crystal  symmetry  system  observed  method  remark  result
indium(III) phosphide  -  Si substituting for In  InP (F-43m): defect level below the conduction band = 7 meV (for Si, donor)  HSE06 + a hydrogenic model with r2SCAN's band mass  this method missed its lab check  trap level E_t − E_v (+/0) 1.42 eV; trap depth E_c − E_t (+/0) 0.00 eV
gaseous TiCl3(NH2)  -  name: amidotrichlorotitanium  -  ωB97X-D3(BJ)  -  q_Hirshfeld(Ti) 0.47 e; minimum Hirshfeld charge on a single Cl atom -0.16 e; most positive stockholder (Hirshfeld) charge of any Cl atom -0.14 e; amido ligand charge (Hirshfeld) -0.03 e
gaseous Si6O7Cl10 (SMILES Cl[Si]1(Cl)O[Si](Cl)(Cl)O[Si]2(Cl)O[Si](Cl)(Cl)O[Si](Cl)(Cl)O[Si](Cl)(O1)O2)  -  from the crystal with space group P21/m, 2 formula units per primitive cell  -  rev-vdW-DF2  -  magnitude of the molecular dipole 0.09 D; average Si–Cl bond length 2.027 Å; average Si–O bond length 1.627 Å
amorphous multicomponent oxide with In, Ga and Zn cations in a mole ratio of 5:1:3  -  Zn atom (bonded to 3 O; 3.06 Å from the defect) at an O vacancy holding two H (charge 0; as two H on metals; the missing O was bonded to 2 In and 1 Zn; nearest metals In at 2.1 Å, In at 2.1 Å, Zn at 2.2 Å, In at 3.2 Å and Zn at 3.2 Å)  -  LAK on r2SCAN geometries  such values missed their lab check; a learned potential made the glass  ⁶⁷Zn C_Q 58.3 MHz
Hf0.5Zr0.5O2:Zn (3.12 cat%) in the monoclinic P21/c phase with compensating V_O on 1.56% of sites  -  clamped to the polar phase's (111) plane at 0% biaxial strain, in its own lowest orientation, one quasi-random Zr16Hf15ZnO63 cell  -  r2SCAN+rVV10  the monoclinic phase is strongly distorted  cell volume normalised by the number of cation sites 35.18 Å³; mean in-plane stress (tensile positive) 3.3 GPa
orthorhombic Re2Sc5C7  Cmmm  r2SCAN structure, axes c < a < b  -  r2SCAN+SOC + Boltzmann transport with a constant mean free path  the same calculation in r2SCAN missed its lab check; so anisotropic that a polycrystal's value can lie far from the mean  n_H(295 K) from the magnitude of the mean Hall coefficient 0.956 ×10²² cm⁻³; Hall mobility at 295 K divided by the mean free path in nm 2.28 cm² V⁻¹ s⁻¹
SiO2/Si0.75Ge0.25(110) stack with the Si0.75Ge0.25 coherently strained to silicon  -  O atom (bonded to 2 Si at 1.61 Å with an angle of 142°; 4.1 Å from the defect's centre; 3.6 Å into the amorphous SiO2 from the interface) at a Si dangling bond (backed by three O) (charge 0; spin moment 1 μB; 4.3 Å into the amorphous SiO2 from the interface) in a stack  -  PBEsol ΔSCF on HSE06 geometries  atoms' shifts narrowly missed their lab check; one small model of the interface; the mean of any spin-split line  defect-induced shift in the O 1s binding energy of the same atom 0.00 eV
amorphous gallium-zinc oxide (1:1 Ga:Zn)  -  Ga atom (neighbours O at 1.83, 1.85 and 1.91 Å; H at 1.56 Å; nearest metal Zn at 2.85 Å; 1.56 Å from the defect) at interstitial H (charge -1; as H on metal; nearest metals Ga at 1.6 Å, Zn at 2.4 Å, Ga at 3.0 Å, Ga at 3.2 Å and Zn at 3.3 Å)  -  HSE06 ΔSCF on r2SCAN geometries  not checked against measurements; a learned potential made the glass; usually not the lowest form at this charge; without the cell's charged background, about 0.2 eV higher per unit of positive charge  Ga 2p chemical shift in binding energy, referenced to the average of all Ga sites in the defect-free film -0.42 eV